First-principles data

crystal  space group  functional  result
AgSiP  R3m  r2SCAN meta-GGA  V$_{zz}$ at the Ag nucleus -23.5 ×10²¹ V/m²; Ag quadrupolar asymmetry parameter η$_Q$ 0.00; V$_{zz}$ at the Si nucleus -4.43 ×10²¹ V/m²; Si quadrupolar asymmetry parameter η$_Q$ 0.00; V$_{zz}$ at the P nucleus -2.50 ×10²¹ V/m²; P quadrupolar asymmetry parameter η$_Q$ 0.00
FeCdAgF$_6$  P4$_2$nm  r²SCAN+U  V$_{zz}$ at the Ag nucleus -3.09 ×10²¹ V/m²; Ag quadrupolar asymmetry parameter η$_Q$ 0.75; V$_{zz}$ at the Cd nucleus 3.09 ×10²¹ V/m²; Cd quadrupolar asymmetry parameter η$_Q$ 0.19; V$_{zz}$ at the Fe nucleus 1.52 ×10²¹ V/m²; Fe quadrupolar asymmetry parameter η$_Q$ 0.17
Y2GaBi  Cmcm  r²SCAN+rVV10  V$_{zz}$ at the Ga nucleus -5.19 ×10²¹ V/m²; Ga quadrupolar asymmetry parameter η$_Q$ 0.70; magnitude of the Ga quadrupole coupling constant 21.5 MHz; frequency of the uppermost Ga NQR line 11.6 MHz; V$_{zz}$ at the Bi nucleus -2.31 ×10²¹ V/m²; Bi quadrupolar asymmetry parameter η$_Q$ 0.54
La2NiGa7  P4mm  r2SCAN meta-GGA  V$_{zz}$ at the Ni nucleus -0.40 ×10²¹ V/m²; Ni quadrupolar asymmetry parameter η$_Q$ 0.00; magnitude of the Ni quadrupole coupling constant 1.58 MHz; frequency of the uppermost Ni NQR line 0.791 MHz